Computed values

O-vacancy defect in low-density a-InGaZnO4 (5.24 g cm⁻³), site average, EF at the conduction-band edge, referenced to ½O2 / DFT-HSE06 (remark: a learned potential made the glass; not checked against measurements) / E^f (q = +2): 3.86 eV / E^f (q = 0): 3.44 eV
Pt (space group Fm-3m), in shear on (111) along [11-2], other stresses relaxed / DFT-r2SCAN (remark: not checked against measurements; a lower, probably false magnetic state was set aside; so low a stress is rough, and there may be a later peak; run without spin, though a magnetic state lies lower at the highest stress; sensitive to the electronic smearing) / γ_eng at τ_peak: 4.4 %